DFT results

low-density a-InGaZnO4 model with ρ = 4.75 g·cm⁻³, O atom (bonded to 2 In and 1 Ga at 1.89 to 2.04 Å), defect-free, quenched sample 8 / DFT (r2SCAN) (remark: such values missed their lab check; a learned potential made the glass) / ¹⁷O QCC (C_Q) 4.61 MHz / EFG asymmetry parameter η 0.27